Computed values

| compound | symmetry | system | method | remark | result |
|---|---|---|---|---|---|
| Y3Ag2Al | P-3m1 | (10-10) surface, 17.5 Å film | rev-vdW-DF2 | - | density of states N(E) averaged over approximately EF ± 0.2 eV 0.849 states/eV per atom |
| Fe4Pt4Ni | I4/mmm | (100) surface, 8.1 Å film | HISS | doubtful: the run may have ended in a false, metastable or unconverged electronic or spin state | density of states N(E) averaged over approximately EF ± 0.2 eV 0.243 states/eV per atom; degree of spin polarisation around EF 10.53 %; maximum local spin moment 3.463 μB |